BaInTeO6 (P312), (11-20) surface, 5.5 Å film by LDA => N(E) within ~0.2 eV of E_F 1.293 states/eV per atom